Simulation summary

According to HSE06, a titanium substitutional on aluminum next to a hafnium substitutional on aluminum in w-AlN (charge 0, spin 1, about C1 symmetry, nucleus: Al with 4 N at 1.87 to 1.90 Å, 5.32 Å from the atom with the most spin) (remark: the isotropic part lacks core polarization) has a smallest-magnitude principal value of the ²⁷Al hyperfine tensor of 8.04 MHz, a ²⁷Al principal hyperfine constant Aii (middle in magnitude) of 8.15 MHz and a largest-magnitude principal value of the ²⁷Al hyperfine tensor of 9.80 MHz.